With rev-vdW-DF2, we obtain for a 6-atom In cluster on α-cristobalite SiO2(101) with 4.9 F per nm² (lowest form found, unreacted with the surface) (remark: the same calculation in r2SCAN+rVV10 missed its lab check; rests on an intact structure that is metastable against reacting with the surface) an energy required to break up into separate 3- and 3-atom clusters on the surface of 2.94 eV.
Calculations on W_6 on clean TiC(100) (lowest form found, unreacted with the surface) with r2SCAN+rVV10 (remark: this method missed its lab check; rests on an intact structure that is metastable against reacting with the surface) yield an energy required to break up into separate 3- and 3-atom clusters on the surface of 4.02 eV.